vacancy-ordered double perovskite Cs2SnCl6 (space group Fm-3m), +1% biaxial strain in the (001) plane, other dimensions held by GLLB-SC (remark: doubtful) → harmonic average of the effective mass of holes over crystal directions 2.342 m0